{"compound": "Mo4S4SeTe3", "space_group": "Pm", "system": "neutral Se-on-Te antisite (site 3 of 3), 24-site supercell, all Δμ = 0 relative to the elemental phases", "method": "DFT-LDA", "remark": "doubtful: it includes the strain energy of another functional's geometry", "formation energy [eV]": -0.61}
{"compound": "rocksalt nickel hydride", "system": "neutral interstitial B, 32-atom supercell, H-rich conditions", "method": "r2SCAN+rVV10", "remark": "doubtful: it includes the strain energy of another functional's geometry", "formation energy [eV]": 1.07}
{"compound": "Mo3CrN4 (molybdenum chromium nitride)", "space_group": "P-6m2", "system": "neutral Mo-site vacancy (site 1 of 2), 32-site supercell, all Δμ = 0 relative to the elemental phases", "method": "DFT (PBEsol)", "formation energy [eV]": 1.61}
{"compound": "InGaAlAs3 (indium gallium aluminum arsenide)", "space_group": "Imm2", "system": "neutral Al-site vacancy, 30-site supercell, all Δμ = 0 relative to the elemental phases", "method": "DFT (PBEsol)", "formation energy [eV]": 3.68}